Computed values

Within PET-OMAD-S (machine-learned potential), AgAuC4N4 in #13 (remark: doubtful: it relaxed to a cell whose proportions differ from the given one's by over 8%) is found to have a formation energy per atom of 0.59 eV/atom.
ordered Sn0.375Ge0.3125Si0.3125 in #156 (biaxial ε_∥ = +1%, (0001) plane) was studied in PBEsol, where its V/N equals 26.4 Å^3/atom.
Within PBEsol, ordered Hf0.5Zr0.5O2 in #65 is found to have a formation energy per atom of -3.56 eV/atom.
Within r2SCAN, GaAl3Ca2Te8 in #5 is found to have an average electron effective mass of 2.04 mₑ.